DFT results

Within HSE06 hybrid DFT, a neutral vacant Cd site (site 2 of 2) in ordered Mg0.25Cd0.75Te (space group I-42m) (32-atom cell) is found to have a calculated widest gap near the Fermi level of 1.876 eV and a calculated gap between filled and empty levels of 0.000 eV.